First-principles data

At the r2SCAN+rVV10 level, the LiAlO2(100) (γ-LiAlO2 type)/W(110) interface (remark: this method failed a lab check: a work of adhesion's change between two substrates) shows an interface separation energy of 1.55 J/m2, a work of adhesion Wad (at most 2γ_metal) of 1.55 J/m2 and a wetting angle of 127 deg.